Calculated properties

[LDA] BeCd2Se3 (space group Cc): theoretical minimum direct energy gap = 1.252 eV
[PBE0@PBE] thallium silver bismuth chloride (Tl2AgBiCl6) (space group No. 225): theoretical VBM–CBM gap = 3.47 eV
[r²SCAN] copper niobium oxide (CuNbO3) (space group No. 12), (001) plane strained biaxially by +0.8%: lowest optical phonon frequency at Γ (imaginary shown as negative) = 36.34 cm^-1
[HSE] BaFe2SbAs (space group I4mm) (remark: doubtful: a missing or small moment may come from starting with too little spin, or none): average volume per atom = 20.9 Å³ per atom